DFT results

* MnAgCuAl (F4̄3m, #216): hybrid DFT (HSE06) N(E) within ~0.2 eV of E_F 0.264 states/eV per atom, spin polarisation near the Fermi level -20.75 %, largest single-site spin moment (m_max) 4.173 μB
* BaAg₂SnSi (I4mm, #107): DFT-PBEsol E_form -0.35 eV per atom